{"formula": "Ta3Mo3ReOs", "sg": "Ia-3", "case": "along: 1 0 0", "xc": "r2SCAN", "ideal strength in ⟨100⟩ tension [GPa]": 41.4, "strain at ultimate tensile strength (UTS) [%]": 32}
{"formula": "cubic BOs3Pa", "sg": "#221", "case": "along: 1 0 0", "xc": "r2SCAN", "ideal strength in ⟨100⟩ tension [GPa]": 46.7, "strain at ultimate tensile strength (UTS) [%]": 20}
{"formula": "cubic Au4Cu22Pt", "sg": "#216", "case": "along: 1 0 0", "xc": "r2SCAN", "ideal strength in ⟨100⟩ tension [GPa]": 16.7, "strain at ultimate tensile strength (UTS) [%]": 20}